With HISS, we obtain for NbRhAu(110) surface in #107 (11.9 Å thick) a work function of 4.99 eV.